DFT results

* Ag2SiSe3 (space group P21/c), (010) surface, 10.3-Å-thick slab: HISS+SOC ionization energy 6.33 eV
* CaZnO2 (space group P3121), (10-10) surface, 11.0 Å film: PBEsol+D3(BJ) ionization energy 4.61 eV
* FrNa2SbS4 (space group I-42m), (100) surface, 7.3-Å-thick slab: HSE06 ionization energy 6.39 eV
* Mg2Zn3STe4 (space group R3m), (11-20) surface, 6.4-Å-thick slab: HSEsol ionization energy 5.89 eV
* LaSeO3F (space group P21/m), (010) surface, 7.4-Å-thick slab: r2SCAN (remark: doubtful: the cells may differ in a second way, such as a distortion that only some of them made, so their differences needn't come from the stated change) ionization energy 6.79 eV
* RaAgPoF (space group P4/nmm), (100) surface, 7.0-Å-thick slab: HSE06 ionization energy 3.53 eV
* tantalum vanadium oxide (Ta2VO6) (space group C2/m), (010) surface, 5.6-Å-thick slab: r2SCAN+rVV10 ionization energy 2.85 eV
* PtPS (space group P213), (001) surface, 11.6-Å-thick slab: sX-LDA (remark: doubtful: this k-mesh is coarse for a metal) ionization energy 5.74 eV
* BaNiO2 (space group Cmcm), (100) surface, 11.3 Å film: HSE06 ionization energy 4.21 eV
* Ge3Se2Te (space group P21/m), (010) surface, 8.1-Å-thick slab: HSE06 ionization energy 4.94 eV
* fluorite neptunium(IV) oxide, (110) surface, 9.4-Å-thick slab: r2SCAN ionization energy 2.93 eV
* strontium lead fluoride (SrPb2F6) (space group Immm), (001) surface, 18.6-Å-thick slab: HSE06 ionization energy 7.10 eV
* CsNaPH (space group P3m1), (11-20) surface, 15.2 Å film: rMS-RPBEl ionization energy 2.69 eV
* cesium rubidium telluride (CsRbTe3) (space group Cmc21), (110) surface, 20.5-Å-thick slab: r2SCAN ionization energy 4.05 eV
* Ag2In2GeO6 (space group C2/m), (010) surface, 9.5-Å-thick slab: HISS ionization energy 5.62 eV
* potassium lutetium oxide (KLuO2) (space group R-3m), (11-20) surface, 8.4-Å-thick slab: GAM ionization energy 3.57 eV